DFT results

Crystal; Symmetry; Method; Result
β-Be3N2; -; DFT (r2SCAN); electron effective mass 0.35 m₀
ZnIn2Cl4; P21, #4; r2SCAN+rVV10; E_form -1.18 eV per atom
La2TcPt3Si4; P-4m2, #115; DFT (r2SCAN); "ε2 at 0.5 eV excluding the intraband (Drude) term 38; ε2 at 0.75 eV excluding the intraband (Drude) term 39; ε2 at 1 eV excluding the intraband (Drude) term 30; ε2 at 1.25 eV excluding the intraband (Drude) term 25; ε2 at 1.5 eV excluding the intraband (Drude) term 18; ε2 at 2 eV excluding the intraband (Drude) term 22"
Li2PbCeCl8; P-1, #2; r2SCAN+rVV10; E_form -1.97 eV per atom